Simulation summary

TASK gives Ca3NiMnO6 (#167) (biaxially strained by -2.4% in the (11-20) plane) (remark: not the ground state) a net spin moment of 0.45 μ_B/atom. MVS predicts that LaCmBr3Cl3 (#174) ([11-20] axis strained uniaxially by -1.5%) has a net spin moment of 0.88 μ_B/atom. DFT-r2SCAN predicts that Fe5CoPd2Ni2 (P4/mmm) (-1% biaxial strain in the (001) plane) has a net spin moment of 1.91 μ_B/atom. PBEsol+U+D4 gives Na2PuCl6 (#12) a net spin moment of 0.44 μ_B/atom. DFT-PBEsol predicts that CsErCdTe3 (Cmcm) (-0.75% uniaxial strain along [001]) has a net spin moment of 0.45 μ_B/atom. DFT-PBEsol gives Sc6CoNi (Pmmm) (-1.2% uniaxial strain along [010]) a net spin moment of 0.06 μ_B/atom. MS-PBEl predicts that RhCo5Ni4 (#156) (biaxially strained by -1.5% in the (0001) plane) has a net spin moment of 1.21 μ_B/atom. DFT-r2SCAN gives PuGaSn (#191) a net spin moment of 1.88 μ_B/atom.